Compound & Symmetry & System & Theory & E (small strain) [GPa] \\
\hline
TiSi2 & P6222 & C40 phase, under uniaxial tensile stress along [0001] & r2SCAN & 406 \\